| formula | theory | remark | result |
|---|---|---|---|
| isolated Ni atom on pristine Pnma-NiSi(010) (b < a, c) | r2SCAN+rVV10 | this method missed its lab check on barriers; the thin slab distorts; the surface is metastable, as it has a lower form | hopping diffusion barrier in the easiest direction 1.276 eV; hopping diffusion barrier in the second easiest direction 2.328 eV |
| a single Co adatom on monolayer 1T-SnS2 | HSE06//r2SCAN+rVV10 | the same calculation in r2SCAN+rVV10 missed its lab check on barriers; may depend on the cell and k-mesh | hopping diffusion barrier in the easiest direction 0.827 eV |
| a single Rh adatom on two layers of pseudomorphic Ru on Rh(111) | PBEsol | not checked against measurements; the added element's arrangement is assumed | hopping diffusion barrier in the easiest direction 0.446 eV |
| single W adatom on a single pseudomorphic layer of Pd on Ru(0001) | RPBE | not checked against measurements; functionals disagree on its spin; the added element's arrangement is assumed | hopping diffusion barrier in the easiest direction 0.159 eV; barrier for exchange with a surface atom 0.490 eV |
| individual rhodium atom adsorbed on Si(111) whose outermost atoms are each terminated by one chlorine atom | PBEsol | the same calculation in r2SCAN+rVV10 missed its lab check on barriers; the adatom is metastable, as it's lower once it enters or rearranges the surface; it may sink or react before it hops; it lies within the top layers, so is no ordinary adatom | hopping diffusion barrier in the easiest direction 0.171 eV |
| a single Mo adatom on W(110) with Sb in a quarter of its top layer | r2SCAN+rVV10 | not checked against measurements; the adatom is metastable, as it's lower once it enters or rearranges the surface; it may sink or react before it hops; the added element's arrangement is assumed | hopping diffusion barrier in the easiest direction 1.013 eV; barrier for exchange with a surface atom 0.244 eV |
| isolated N atom on pristine W$_{2}$N(001) (tetragonal, prototype β-Mo$_{2}$N) | rev-vdW-DF2 | the same calculation in r2SCAN+rVV10 missed its lab check on barriers; the adatom is metastable, as it's lower once it enters or rearranges the surface; the surface is metastable, as it has a lower form | hopping diffusion barrier in the easiest direction 0.742 eV; hopping diffusion barrier in the second easiest direction 1.120 eV |
| single Mo adatom on the Cu(100) surface alloy with 25 at.% Ge in the outermost layer | PBEsol | not checked against measurements; the adatom is metastable, as it's lower once it enters or rearranges the surface; the added element's arrangement is assumed | hopping diffusion barrier in the easiest direction 0.630 eV; barrier for exchange with a surface atom 0.274 eV |
| single Rh atom adsorbed on the bare Ta-terminated θ-TaN(0001) surface | r2SCAN+rVV10 | this method missed its lab check on barriers; the slab's magnetism may be an artefact | hopping diffusion barrier in the easiest direction 0.451 eV |
| single Mn adatom on clean AlN(10$\bar{1}$0) | HSE06//r2SCAN+rVV10 | the same calculation in r2SCAN+rVV10 missed its lab check on barriers | hopping diffusion barrier in the easiest direction 0.391 eV; hopping diffusion barrier in the second easiest direction 1.200 eV |
| atomic Mg on single-layer graphene (isolated adatom) | r2SCAN+rVV10 | this method missed its lab check on barriers | hopping diffusion barrier in the easiest direction 0.002 eV |
| single Pt adatom on clean GaN(10$\bar{1}$0) | r2SCAN+rVV10 | this method missed its lab check on barriers | hopping diffusion barrier in the easiest direction 0.868 eV; hopping diffusion barrier in the second easiest direction 1.481 eV |
| single Cu adatom on the Cu/Co(0001) surface alloy with 25% Cu in the top layer | r2SCAN+rVV10 | not checked against measurements; the added element's arrangement is assumed | hopping diffusion barrier in the easiest direction 0.208 eV |
| isolated Mo adatom on Ta(100) | RPBE | the same calculation in r2SCAN+rVV10 missed its lab check on barriers | hopping diffusion barrier in the easiest direction 1.381 eV |
| isolated Mo adatom on Ir(111) | RPBE | the same calculation in r2SCAN+rVV10 missed its lab check on barriers | hopping diffusion barrier in the easiest direction 0.558 eV |
| adsorbed Al monomer on the clean (001) surface of beta-Mo$_{2}$N | RPBE | the same calculation in r2SCAN+rVV10 missed its lab check on barriers | hopping diffusion barrier in the easiest direction 0.766 eV |
| single Cu adatom on the Mo(110) surface alloy with 25 at.% Mn in the outermost layer | RPBE | not checked against measurements; the added element's arrangement is assumed | hopping diffusion barrier in the easiest direction 0.293 eV |
| adsorbed Pt monomer on the clean (0001) surface of beta-Si$_{3}$N$_{4}$ | r2SCAN+rVV10 | this method missed its lab check on barriers; the surface is metastable, as it has a lower form | hopping diffusion barrier in the easiest direction 2.290 eV |
| a single Rh adatom on bare α-Al2O3(0001) | rev-vdW-DF2 | the same calculation in r2SCAN+rVV10 missed its lab check on barriers | hopping diffusion barrier in the easiest direction 0.425 eV |
| isolated Co adatom on Nb(110) | PBEsol | the same calculation in r2SCAN+rVV10 missed its lab check on barriers; functionals disagree on its spin | hopping diffusion barrier in the easiest direction 0.445 eV |
| single Mo adatom on clean RuAl(110) | r2SCAN+rVV10 | this method missed its lab check on barriers; the slab's magnetism may be an artefact | hopping diffusion barrier in the easiest direction 1.309 eV |
| single Ge adatom supported on a MoS$_{2}$ monolayer sheet | r2SCAN+rVV10 | this method missed its lab check on barriers; functionals disagree on its spin | hopping diffusion barrier in the easiest direction 0.249 eV |
| isolated Ru adatom on Hf(0001) | RPBE | the same calculation in r2SCAN+rVV10 missed its lab check on barriers; the slab's magnetism may be an artefact | hopping diffusion barrier in the easiest direction 0.290 eV |